Simulation summary

## dried amorphous SiO<sub>2</sub> surface with strained, exposed Si and a free OH density of 1.4 nm⁻², C atom (in C4H10O3P; bonded to 2 H and 2 C; C-C 1.52 to 1.53 Å) of reacted BuPO3H2 (split into C4H10O3P (on Si) and H (on O)), surface concentration Γ = 0.69 nm⁻²
PBEsol ΔSCF on r²SCAN+rVV10 geometries results
remark: its lab check passed, but had no case like this; one small patch, and a learned potential made the glass; the surface is metastable, as it has a lower form; other products may be lower
C 1s binding energy (referenced to the vacuum level of the adsorbate-free surface, calibrated to one measured line): 290.88 eV